1. Ni2LuSi2 [I4/mmm], neutral Ni vacancy (V_Ni), -1% biaxial strain in the (001) plane, 25-atom supercell: WC DOS within ~0.4 eV of E_F 0.581 states/eV per atom
2. Nb2AsP [Imm2], (010)-oriented surface, thickness t = 6.8 Å: PBE DOS within ~0.2 eV of E_F 0.629 states/eV per atom
3. Sc7YN8 [C2/m]: PBEsol formation energy -2.05 eV per atom
4. Zr3HfO8 [Pmm2], neutral native Zr interstitial (Zr_i), periodic cell with 24 atoms: HSE06@PBE calculated largest eigenvalue gap in the neighborhood of the Fermi level 3.366 eV, calculated energy gap between occupied and unoccupied states 1.317 eV
5. ZrTi2N3 [C2/m]: PET-OMat-S (machine-learned potential) formation energy -1.75 eV per atom
6. B2NP [R3m]: mBJ calculated largest eigenvalue gap in the neighborhood of the Fermi level 1.079 eV, calculated energy gap between occupied and unoccupied states 1.079 eV
7. CuPt-ordered AlGaAs2, (11-20)-oriented surface, thickness t = 16.1 Å: PBEsol CBM depth below vacuum 4.29 eV
8. HfN [P63/mmc]: r²SCAN DOS within ~0.2 eV of E_F 0.244 states/eV per atom, average v_F 6.865 10⁵ m/s
9. CuPt-ordered In2AsSb, substitutional Sn impurity at the In site (Sn_In) (next to 3 As and 1 Sb), 1-in-14 replacement: SevenNet-0 (machine-learned potential) substitution energy E_sub 0.35 eV
10. ZrHf3S5Se3 [Pm], neutral S vacancy (V_S) (site 4 of 5), periodic cell with 36 atoms: r2SCAN+D3(BJ) avg. 1NN radial relaxation around the defect (+ outward, − inward) 0.365 angstrom, largest atomic shift in the host crystal 0.388 angstrom
11. Si2GeN4 [P21/m], (010) surface, 7.4 Å film: PBEsol CBM depth below vacuum 4.80 eV
12. IrCuAl4 [R-3m], (11-20) surface, 8.3 Å film: r²SCAN DOS within ~0.2 eV of E_F 0.436 states/eV per atom
13. SnGeSe3S [P1]: PET-OMat-S (machine-learned potential) B_0 12 GPa
14. Al2PAs [P3m1], (11-20)-oriented surface, thickness t = 11.9 Å: HSE06 calculated lowest direct bandgap 2.370 eV
15. CdSiNSb [P3m1], (11-20)-oriented surface, thickness t = 7.8 Å: PBE E_surf 0.30 J/m2
16. Ir2Co2C [P4/mmm]: optB88-vdW (remark: doubtful: it includes the strain energy of another functional's geometry) formation energy referenced to the Pm-3m phases of Co4C and Ir4C -51.83 meV atom⁻¹